crystal & symmetry & case & theory & remark & result \\
\hline
tetragonal Sr$_3$Hg$_2$ & P4/mbm, tetragonal & - & PBE & - & mean atomic volume 37.3 Å3/atom \\
monoclinic SnHfSiO$_6$ & P2, monoclinic & +1% [010] uniaxial strain & PET-OMAD-S (machine-learned potential) & - & strain energy E$_s$ 0.235 meV atom⁻¹; tension-positive uniaxial stress 0.381 GPa \\
GeSi2 & C2/m & - & GW (G0W0@PBE) & - & calculated energy gap 0.99 eV \\
tetragonal silicon disulfide & - & - & GW (G0W0@PBE) & - & calculated smallest direct gap 4.084 eV \\
PdO2 & I41/amd & - & MACE-MPA-0 (machine-learned potential) & - & Hill shear modulus 43.60 GPa; Young's modulus (Voigt–Reuss–Hill average) 117.6 GPa; ΔE relative to the rutile structure 109.7 meV atom⁻¹; ν$_H$ 0.349; longitudinal wave velocity of the polycrystalline aggregate 5.641 km/s; polycrystalline transverse sound velocity 2.718 km/s \\
NbWMo2S8 & P3m1 & - & GFN1-xTB (tight binding) & - & mean atomic volume 17.1 Å3/atom \\
orthorhombic Pd$_3$Nb$_2$S$_8$ & Pbam, orthorhombic & - & optB88-vdW & - & calculated energy gap 0.62 eV \\
orthorhombic Ga$_2$AlP$_3$ & Imm2, orthorhombic & - & PBE & - & ρ 3.439 g/cc; mean nearest-neighbour distance 2.382 Å; lattice constant a 3.897 Å; lattice parameter b 11.68 Å; c-axis lattice parameter 5.502 Å; P-site bond length averaged over the 4 nearest neighbours 2.384 Å \\
monoclinic PtNiGeSi & P2$_1$/m, monoclinic & - & PBEsol & - & mean atomic volume 14.1 Å3/atom \\
cubic PbSrFeBiO$_6$ & F$\bar{4}$3m, cubic & - & PBEsol & not the ground state & mean atomic volume 13.4 Å3/atom \\
Ca2AlNbO6 & P4/mmm & - & PBE & doubtful & CBM effective mass 0.41 m_e \\
trigonal BAlAsSb & P3m1, trigonal & - & PET-OMat-S (machine-learned potential) & without LO-TO splitting & ω$_{max}$(Γ) 558 cm-1 \\
hexagonal Ag$_3$Ni$_2$In & P$\bar{6}$m2, hexagonal & (0001) biaxial strain, ε = -1% & PBEsol & doubtful & strain energy E$_s$ 1.990 meV atom⁻¹ \\
PF5 & P63/mmc & +2.25% shear strain between [1-100] and [0001] & rev-vdW-DF2 & - & calculated smallest direct gap 7.006 eV \\
Mo$_6$InSe$_8$ Chevrel phase & - & (0001) biaxial strain, ε = +1% & GFN1-xTB (tight binding) & - & mean density of states in a window of roughly ±0.4 eV centred on E$_F$ 0.775 states/eV per atom; strain energy E$_s$ 2.224 meV atom⁻¹; mean in-plane normal stress in the tension-positive convention 1.287 GPa \\
cubic MoAl$_{12}$ & Im$\bar{3}$, cubic & +2.25% [110]/[001] shear strain & PET-OMat-S (machine-learned potential) & - & strain energy E$_s$ 1.310 meV atom⁻¹; shear stress 1.114 GPa \\
rhombohedral ZrVWC$_2$ & R3m, rhombohedral & (0001) biaxial strain, ε = -1.2% & PBEsol & - & mean atomic volume 11.8 Å3/atom \\
tetragonal NaGaS$_2$ & I4/mcm, tetragonal & - & PBEsol & doubtful & S-site bond length averaged over the 2 nearest neighbours 2.318 Å \\
trigonal InGa$_7$Se$_7$S & P3m1, trigonal & +2.25% [1$\bar{1}$00]/[0001] shear strain & HSE06@PBE & - & calculated energy gap 1.61 eV \\
LiInOTe & Pmm2 & +1.6% biaxial strain in the (001) plane & PBE & - & mean density of states in a window of roughly ±0.2 eV centred on E$_F$ 0.222 states/eV per atom; average Fermi velocity 4.238 10⁵ m/s \\
rhombohedral Ti$_2$Mo$_2$C$_3$ & R3m, rhombohedral & - & r²SCAN & - & mean atomic volume 11.4 Å3/atom \\
Heusler AlTaRu$_2$ & - & - & PET-OMAD-S (machine-learned potential) & - & longitudinal wave velocity of the polycrystalline aggregate 5.905 km/s; polycrystalline transverse sound velocity 3.345 km/s; Debye temperature from elastic constants 456.1 K \\
TaBiV2O10 & P4 & - & PBE & doubtful & m$_h$* (harmonic average over directions) 1.661 m_e \\
orthorhombic MnHfO$_2$Br$_2$ & Cmm2, orthorhombic & - & vdW-DF-cx & - & mean atomic volume 20.2 Å3/atom \\